## TlTiHF6 (space group P1)
r2SCAN results
volume: 15 Å³/atom

## BaPb3Br4F4 (space group P4mm)
r2SCAN results
field gradient Vzz (Ba): 1.78 ×10²¹ V/m²
field gradient's asymmetry (Ba): 0.00
quadrupole coupling size (Ba): 10.1 MHz
highest NQR line (Ba): 5.07 MHz